Relaxed structures from a DFT study of amorphous Ru65Ta35; melt-quenched

They can include metastable forms, forms that only their symmetry keeps from distorting, and reference structures, such as a clean host or a free molecule. Many lattices were held, and may come from another functional. Learned potentials proposed many of the starting structures, and made any amorphous part.

A cell of the glass (91 Ru and 49 Ta atoms), relaxed in PBEsol with its volume free:
140
Lattice="12.8377 0 0 0 12.8377 0 0 0 12.8377" pbc="T T T"
Ta 2.723 3.193 0.028
Ta 7.733 7.784 0.1
Ru 6.897 2.004 0.248
Ru 7.536 4.718 0.171
Ru 2.994 5.788 0.168
Ru 6.016 9.642 0.304
Ta 11.408 3.497 0.426
Ru 10.678 11.153 0.427
Ta 8.224 12.434 0.399
Ru 11.54 6.206 0.459
Ru 5.472 6.79 0.611
Ru 5.327 12.357 0.835
Ru 0.264 12.014 1.12
Ru 3.314 8.304 1.206
Ru 0.748 4.433 1.339
Ta 0.976 7.181 1.265
Ru 9.365 1.847 1.676
Ta 4.687 1.861 1.66
Ru 9.499 4.537 1.826
Ru 0.947 1.679 1.897
Ru 11.839 8.645 1.872
Ru 4.758 4.648 2.036
Ru 9.506 7.183 2.024
Ta 9.224 9.755 2.034
Ta 2.959 12.237 2.016
Ta 1.244 9.961 2.307
Ru 6.942 11.078 2.327
Ru 4.482 10.146 2.413
Ru 7.073 3.376 2.476
Ru 6.962 8.5 2.508
Ta 7.233 5.841 2.645
Ta 11.465 0.633 2.738
Ta 7.248 0.917 2.946
Ru 11.654 3.132 2.909
Ta 2.597 3.493 2.928
Ru 2.564 6.083 2.904
Ru 9.309 12.166 2.919
Ta 11.554 5.802 2.982
Ru 4.956 7.21 3.214
Ru 11.466 10.782 3.336
Ru 0.809 12.402 3.659
Ru 2.9 1.132 3.943
Ta 9.164 3.055 4.043
Ru 5.138 2.489 4.108
Ru 0.488 7.609 4.15
Ta 2.917 8.464 4.141
Ta 5.038 12.459 4.106
Ru 0.698 4.65 4.164
Ru 10.71 8.146 4.16
Ru 9.328 5.82 4.357
Ru 0.465 2.066 4.632
Ta 5.676 9.642 4.611
Ru 2.888 11.03 4.581
Ta 4.623 5.228 4.706
Ru 8.354 9.385 4.709
Ru 7.445 11.733 4.735
Ru 7.092 4.11 5.121
Ta 0.366 10.009 5.099
Ta 9.629 0.222 5.346
Ru 11.242 3.851 5.321
Ta 7.136 7.092 5.252
Ru 2.761 3.378 5.454
Ru 2.196 6.038 5.542
Ru 7.062 1.412 5.654
Ru 10.615 10.154 5.775
Ru 12.055 12.398 5.755
Ta 11.899 6.149 5.998
Ru 4.514 7.657 6.054
Ta 1.717 0.123 6.16
Ru 4.254 0.655 6.332
Ru 9.506 7.668 6.376
Ru 9.324 2.444 6.599
Ta 5.032 3.058 6.695
Ru 0.688 4.054 6.721
Ta 8.929 5.049 6.841
Ta 3.895 10.267 6.801
Ru 6.031 11.769 6.762
Ta 12.022 1.862 6.993
Ru 12.097 8.459 7
Ru 8.732 11.284 6.956
Ru 5.954 5.559 7.06
Ta 1.974 7.926 7.113
Ta 7.022 9.352 7.347
Ru 1.264 10.642 7.39
Ru 2.325 2.105 7.688
Ta 3.118 5.156 7.718
Ru 7.177 3.198 7.902
Ru 7.852 0.561 8.035
Ru 10.421 0.271 8.123
Ru 11.126 4.101 8.078
Ru 9.707 9.25 8.244
Ta 11.61 10.99 8.197
Ru 7.549 7.156 8.352
Ru 3.009 12.38 8.46
Ru 0.485 0.309 8.603
Ru 0.264 5.924 8.557
Ta 4.829 7.752 8.609
Ta 10.655 6.63 8.711
Ru 5.234 10.554 9.005
Ru 5.643 0.229 9.075
Ru 4.519 2.403 9.077
Ta 9.308 2.54 9.187
Ru 2.843 9.451 9.226
Ta 0.706 3.329 9.297
Ta 5.48 4.811 9.364
Ta 0.193 8.607 9.376
Ru 7.896 11.018 9.433
Ru 8.736 5.07 9.507
Ru 2.405 6.864 9.512
Ru 11.535 1.753 10.089
Ru 0.921 10.908 10.069
Ru 2.34 1.449 10.222
Ta 8.968 8.213 10.344
Ru 2.984 4.157 10.51
Ru 6.541 8.935 10.518
Ru 10.92 10.125 10.629
Ru 7.584 0.674 10.728
Ru 7.036 3.287 10.683
Ru 11.341 4.405 10.717
Ta 9.96 12.536 10.721
Ru 11.752 7.267 10.932
Ta 3.474 11.846 10.879
Ru 6.94 6.283 10.97
Ru 4.427 6.572 11.007
Ru 6.059 11.509 11.284
Ta 0.336 12.811 11.435
Ta 4.969 1.427 11.504
Ta 0.81 5.447 11.504
Ta 4.167 9.074 11.549
Ru 1.811 7.974 11.738
Ru 0.522 2.633 11.883
Ta 9.535 5.67 11.91
Ru 8.463 10.293 11.892
Ta 9.187 2.456 11.972
Ta 5.205 4.298 12.343
Ta 12.746 9.647 12.372
Ru 11.184 0.908 12.701
Ru 10.265 8.47 12.658
Ru 2.278 10.581 12.733
Ru 2.528 0.62 12.779

A cell of the glass (91 Ru and 49 Ta atoms), relaxed in PBEsol with its volume free:
140
Lattice="12.8535 0 0 0 12.8535 0 0 0 12.8535" pbc="T T T"
Ru 9.743 11.292 0.028
Ru 8.571 4.969 0.096
Ru 12.221 7.612 0.299
Ru 0.743 3.184 0.698
Ru 11.182 1.932 0.794
Ru 11.318 4.839 0.761
Ta 6.927 6.81 0.761
Ru 0.938 5.685 1.084
Ru 12.593 10.514 1.067
Ru 0.512 0.507 1.203
Ta 3.057 7.348 1.274
Ru 5.238 8.88 1.259
Ru 2.561 10.025 1.257
Ru 3.329 0.031 1.455
Ru 9.784 6.828 1.528
Ru 8.939 0.718 1.573
Ru 4.303 2.534 1.6
Ru 5.143 4.96 1.57
Ta 7.465 10.827 1.675
Ru 6.112 0.23 1.815
Ta 10.294 9.298 1.823
Ta 6.953 2.963 1.938
Ru 9.43 3.331 1.913
Ta 11.063 12.293 2.148
Ru 2.637 4.49 2.48
Ru 7.873 8.426 2.555
Ta 0.743 8.839 2.655
Ta 4.495 11.066 2.664
Ru 7.81 5.526 2.783
Ta 12.117 6.511 2.769
Ta 2.167 1.949 2.912
Ta 12.426 3.364 2.899
Ta 1.229 11.652 3.057
Ta 5.113 6.648 3.268
Ru 10.331 4.984 3.508
Ru 10.441 1.586 3.58
Ru 1.901 6.781 3.624
Ru 3.375 8.904 3.619
Ta 5.044 1.241 3.803
Ta 8.014 0.613 3.889
Ru 5.971 9.378 3.892
Ru 11.35 10.209 3.885
Ru 4.561 3.683 4.038
Ru 0.007 0.804 4.075
Ru 8.344 3.279 4.254
Ta 9.876 7.454 4.298
Ta 8.635 10.139 4.472
Ru 3.047 12.739 4.53
Ru 6.041 11.84 4.618
Ru 0.042 5.146 4.812
Ru 7.301 7.298 4.825
Ru 6.489 4.832 4.855
Ru 12.599 7.84 5.065
Ta 2.927 5.152 5.287
Ru 0.931 10.283 5.256
Ta 10.743 12.358 5.266
Ru 1.047 2.72 5.357
Ta 10.933 3.43 5.463
Ta 3.776 10.532 5.6
Ru 6.434 1.981 5.754
Ta 4.883 7.639 5.75
Ru 9.04 5.418 5.858
Ta 3.327 2.117 5.961
Ru 2.365 8.32 6.063
Ru 8.136 12.058 6.086
Ru 9.109 1.739 6.267
Ta 1.063 12.699 6.251
Ta 10.914 9.421 6.428
Ru 6.652 9.765 6.4
Ru 8.734 7.986 6.747
Ru 1.232 6.279 6.833
Ta 11.316 6.336 6.8
Ru 11.871 1.44 6.911
Ru 4.973 4.03 6.859
Ru 6.719 5.923 7.039
Ru 12.818 4.039 7.203
Ta 5.613 12.084 7.328
Ru 12.19 11.326 7.429
Ru 0.128 8.573 7.626
Ru 3.308 12.816 7.626
Ru 3.866 6.382 7.694
Ru 4.334 9.25 7.73
Ru 7.585 3.521 7.766
Ru 2.557 4.047 7.759
Ru 8.833 10.284 7.834
Ru 1.981 10.466 7.79
Ru 9.909 12.602 7.755
Ru 10.113 3.985 7.856
Ru 7.343 0.962 7.983
Ru 1.369 1.8 8.04
Ta 4.867 2.062 8.419
Ta 6.496 7.946 8.38
Ta 8.79 6.141 8.644
Ru 10.642 8.184 8.934
Ru 9.516 1.946 9.126
Ta 2.206 8.155 9.131
Ta 0.88 5.569 9.19
Ru 6.375 10.323 9.199
Ru 12.11 3.008 9.339
Ta 11.865 0.45 9.383
Ta 5.741 5.032 9.363
Ru 1.444 12.442 9.507
Ru 11.169 5.489 9.556
Ta 0.195 10.26 9.762
Ta 3.72 10.759 9.829
Ru 10.562 10.989 9.849
Ta 8.41 12.257 9.808
Ru 4.535 7.585 9.92
Ta 8.654 8.934 10.078
Ru 5.855 12.669 10.129
Ru 3.23 5.341 10.165
Ta 7.028 2.216 10.261
Ta 1.743 2.869 10.326
Ru 3.519 0.593 10.41
Ru 8.493 4.253 10.367
Ru 12.641 7.516 10.411
Ru 4.391 3.059 10.73
Ru 7.404 6.618 10.975
Ru 10.229 0.609 11.438
Ta 10.748 3.447 11.46
Ru 0.195 4.802 11.517
Ta 6.022 8.814 11.497
Ru 12.815 1.548 11.636
Ta 10.104 6.567 11.651
Ta 11.068 9.333 11.743
Ru 7.308 10.831 11.718
Ru 3.484 9.161 11.839
Ru 12.284 11.885 11.762
Ru 1.877 6.886 11.87
Ru 0.999 9.346 11.938
Ta 1.919 11.924 12.15
Ta 6.188 4.21 12.188
Ru 4.637 6.57 12.219
Ru 5.108 1.247 12.407
Ta 7.455 0.266 12.466
Ru 8.583 2.486 12.452
Ru 2.581 1.747 12.57
Ta 4.85 11.446 12.57
Ta 3.015 4.487 12.72
Ru 8.619 8.723 12.685

A cell of the glass (91 Ru and 49 Ta atoms), relaxed in PBEsol with its volume free:
140
Lattice="12.8352 0 0 0 12.8352 0 0 0 12.8352" pbc="T T T"
Ru 3.573 9.072 0.119
Ru 8.473 12.492 0.186
Ru 0.113 6.288 0.27
Ru 12.259 11.772 0.605
Ru 0.879 3.681 0.739
Ru 9.397 2.439 0.783
Ru 4.958 2.328 0.945
Ta 1.856 10.89 0.943
Ru 5.839 12.565 1.109
Ru 6.106 8.429 1.44
Ru 10.019 10.726 1.405
Ru 9.09 8.068 1.498
Ta 0.724 0.899 1.612
Ru 4.667 5.003 1.687
Ta 7.167 5.997 1.661
Ru 11.712 2.552 1.768
Ru 9.501 5.104 1.772
Ru 1.337 8.121 1.761
Ru 3.423 0.283 1.91
Ru 1.912 5.477 1.962
Ru 7.216 3.412 2.081
Ta 7.415 10.485 2.122
Ru 4.308 10.627 2.065
Ru 11.483 7.559 2.154
Ru 10.516 0.297 2.279
Ta 2.984 2.98 2.315
Ru 12.414 9.98 2.277
Ru 12.11 5.053 2.438
Ta 3.722 7.453 2.391
Ta 7.967 0.87 2.618
Ru 5.379 1.334 3.296
Ru 1.403 11.961 3.374
Ta 9.992 3.253 3.525
Ru 7.904 7.877 3.605
Ru 10.175 9.371 3.624
Ru 5.644 6.626 3.716
Ru 9.033 11.636 3.737
Ta 2.123 9.491 3.825
Ru 6.149 11.776 3.84
Ta 0.662 3.423 3.912
Ta 5.416 3.819 3.959
Ta 0.79 6.595 4.044
Ru 5.114 9.299 4.035
Ru 12.24 1.067 4.064
Ru 3.208 5.143 4.061
Ru 7.868 5.102 4.109
Ta 10.175 6.507 4.052
Ta 11.852 11.355 4.413
Ta 3.671 12.088 4.454
Ru 12.543 8.793 4.561
Ru 3.038 2.083 4.676
Ru 7.572 2.334 4.732
Ru 7.572 9.887 5.113
Ru 11.734 4.707 5.193
Ta 9.864 0.832 5.281
Ta 4.008 6.921 5.658
Ru 7.638 12.602 5.845
Ta 1.307 0.546 5.89
Ta 7.055 7.246 5.946
Ru 9.596 8.318 5.947
Ru 3.562 9.491 5.978
Ru 9.806 10.898 6.009
Ta 5.357 1.382 6.073
Ru 9.585 3.35 6.108
Ru 1.223 10.769 6.055
Ru 12.068 2.428 6.219
Ru 1.727 5.69 6.196
Ru 4.132 3.986 6.298
Ru 11.981 6.86 6.319
Ta 6.798 4.271 6.376
Ru 9.242 5.805 6.437
Ru 1.436 3.283 6.53
Ta 5.658 10.984 6.457
Ta 1.217 8.284 6.873
Ru 11.733 9.621 6.935
Ru 11.855 12.515 6.866
Ru 3.484 12.126 7.104
Ru 7.664 1.891 7.507
Ru 3.16 1.862 7.58
Ru 5.574 8.695 7.732
Ta 8.139 9.761 7.763
Ru 5.509 5.929 7.852
Ru 11.024 4.754 8.024
Ru 9.4 12.506 7.961
Ta 10.575 1.898 8.112
Ru 3.31 7.297 8.069
Ru 7.936 7.177 8.349
Ta 10.626 7.566 8.322
Ru 7.006 12.268 8.316
Ru 0.716 1.307 8.44
Ru 2.826 9.872 8.436
Ta 2.627 4.754 8.464
Ru 0.469 6.178 8.479
Ta 8.585 4.085 8.641
Ta 0.767 11.47 8.567
Ta 5.188 3.394 8.669
Ru 5.259 0.907 8.811
Ta 10.8 10.64 9.125
Ta 12.768 3.584 9.266
Ru 12.818 8.861 9.44
Ru 2.892 0.039 9.522
Ta 5.067 11.044 9.451
Ru 11.456 0.309 9.949
Ru 2.556 2.737 10.049
Ta 6.683 5.601 10.127
Ru 8.111 10.842 10.125
Ru 7.093 2.62 10.228
Ru 9.52 5.882 10.211
Ta 2.02 7.378 10.232
Ta 6.938 8.597 10.198
Ta 8.839 0.614 10.322
Ru 4.476 8.468 10.261
Ru 4.112 5.616 10.371
Ru 10.168 2.945 10.515
Ru 9.779 8.59 10.564
Ta 12.026 6.638 10.7
Ta 2.579 10.355 10.881
Ru 1.196 4.953 11.086
Ru 12.685 10.843 11.084
Ta 4.569 1.681 11.176
Ru 6.371 12.654 11.156
Ta 1.148 0.094 11.326
Ru 0.084 2.359 11.47
Ru 10.209 11.186 11.609
Ta 8.536 4.411 12.145
Ru 7.751 7.127 12.134
Ru 0.985 8.681 12.092
Ru 3.794 12.157 12.179
Ru 6.026 4.332 12.333
Ta 5.842 10.347 12.343
Ta 3.332 4.189 12.4
Ta 5.195 6.987 12.36
Ta 10.996 0.842 12.451
Ta 11.407 4.259 12.499
Ru 8.298 9.725 12.549
Ta 7.134 1.819 12.644
Ru 10.259 6.627 12.604
Ru 2.672 6.673 12.722
Ta 11.368 8.967 12.7
Ru 2.494 1.718 12.777
